Calculated properties

Calculations on orthorhombic InAsO4 (Cmcm) with r2SCAN yield a mh* along a of 0.99 m_0, a c-axis hole mass mh,c of 3.0 m_0 and a b-axis hole effective mass of 4.7 m_0.

Calculations on monoclinic S (C2) with r2SCAN+rVV10 yield a me* of 1.30 m_0.

Calculations on monoclinic Rb2UTe3 (C2/m) with r2SCAN+rVV10 yield a ΔE to next VB (same spin) of 0.00 eV.

With r2SCAN, we obtain for tetragonal Ta5Sb4 (I4/m) an imaginary part of the interband dielectric function at 0.5 eV of 54, an imaginary part of the interband dielectric function at 0.75 eV of 38, an imaginary part of the interband dielectric function at 1 eV of 35, an imaginary part of the interband dielectric function at 1.25 eV of 29, an imaginary part of the interband dielectric function at 1.5 eV of 27 and an imaginary part of the interband dielectric function at 2 eV of 19.